Calculations on the MnCoGa (110) surface (I4mm, No. 107) (10.4 Å thick layer) with DFT-HSE06 yield a net magnetization of 1.74 μB per atom.
With r²SCAN+rVV10, we obtain for the rubidium nickel tribromide (11-20) surface (P63/mmc, No. 194) (7.2 Å thick layer) (remark: not the ground state) a net magnetization of 0.40 μB per atom.
Calculations on the Ce2O2S (10-11) surface (P-3m1, No. 164) (12.1 Å thick layer) with DFT-PBEsol yield a net magnetization of 0.40 μB per atom.
Calculations on Mn4Fe2PtNi3 (P4mm, No. 99) with DFT-r2SCAN (remark: doubtful: it relaxed to a cell whose proportions differ from the given one's by over 8%) yield a net magnetization of 2.34 μB per atom.
Calculations on the (11-20) surface of Ir3Co (P-6m2) (4.0 Å film) with DFT-PBEsol yield a net magnetization of 0.67 μB per atom.
With DFT-r2SCAN, we obtain for the (010) surface of Cs4RuO4 (C2/m) (9.9 Å film) a net magnetization of 0.22 μB per atom.
Calculations on the (100) surface of IrCo7Ni2 (C2/m) (18.7 Å film) with DFT-HSE06 yield a net magnetization of 1.60 μB per atom.
Calculations on Na3CoO2 (P42/mnm, No. 136) with DFT-r2SCAN yield a net magnetization of 0.33 μB per atom.
With MGGAC, we obtain for MnNi5AlGa (Fmm2, No. 42) a net magnetization of 0.71 μB per atom.
Calculations on a (0001) thin film of Fe2Co3 (around 8 Å thick, {111} surface in the parent cubic setting, substitutional Ni on the outermost Co sites) with WC yield a net magnetization of 1.89 μB per atom.
With DFT-HSE06, we obtain for the iron(III) arsenate (100) surface (Pmn21, No. 31) (11.6 Å thick layer) (remark: not the ground state) a net magnetization of 0.83 μB per atom.
Calculations on Fe2Pt4Pd3 (C2/m, No. 12) with DFT-r2SCAN yield a net magnetization of 0.97 μB per atom.
Calculations on the dipotassium hexabromoosmate (110) surface (C2/m, No. 12) (17.6 Å thick layer) with DFT-HSE06 yield a net magnetization of 0.22 μB per atom.
With DFT-r2SCAN, we obtain for TaMn2Si (Fm-3m, No. 225) a net magnetization of 0.25 μB per atom.
With HSEsol, we obtain for the Mn6Ge2P (10-10) surface (P-62m, No. 189) (5.5 Å thick layer) a net magnetization of 2.57 μB per atom.
With vdW-DF2, we obtain for TaRu2Fe (Fm-3m) a net magnetization of 1.14 μB per atom.